Calculated properties

Crystal & Space group & Functional & Result \\
\hline
Ba$_2$In$_3$Sn & Cm, monoclinic & r²SCAN & N(E$_F$) including spin-orbit coupling 0.38 per eV per atom \\
Ti$_2$Ni$_2$Pt & P4/mbm, tetragonal & r²SCAN & ħω_p 3.36 eV; RMS Fermi velocity 3.14 ×10⁵ m/s; product of electrical resistivity ρ and carrier mean free path λ 14.8 ×10⁻¹⁶ Ω m²; smallest intraband plasma frequency 2.31 eV; maximum plasma frequency 4.81 eV; ρλ product along the best axis 7.88 ×10⁻¹⁶ Ω m² \\
Cu$_2$MgSbSe$_4$ & I$\bar{4}$2m, tetragonal & r2SCAN+rVV10 & V$_{zz}$ at the Se nucleus 24.9 ×10²¹ V/m²; EFG asymmetry parameter η at the Se site 0.18 \\
Rb$_3$AuF$_8$ & P6$_3$mc, hexagonal & r²SCAN & energy above the ground-state hull 30 meV atom⁻¹; cohesion energy 3.12 eV atom⁻¹; ρ 4.61 g/cm³; formation enthalpy with spin-orbit coupling -2.087 eV atom⁻¹ \\
In$_2$Ga$_3$As$_3$S$_3$ & Pmm2, orthorhombic & r2SCAN+rVV10 & CBM effective mass 0.14 m0 \\
vimsite (calcium metaborate dihydrate) & - & HSE06 & calculated lowest direct bandgap 7.76 eV; calculated energy gap including spin-orbit interaction 7.59 eV \\
Y10SiSb5 & Pmc21 & r2SCAN+rVV10 & net spin moment 0.08 μ_B/atom \\
Ag$_2$F$_3$ & C2/c, monoclinic & r²SCAN & band gap pressure coefficient -48.2 meV/GPa; calculated hydrostatic deformation potential of the gap (dE_g/dlnV) 1.98 eV; calculated dE_g^dir/d ln V 1.06 eV; d ln M/d ln V -0.23; bulk modulus −V(∂P/∂V) 41.0 GPa \\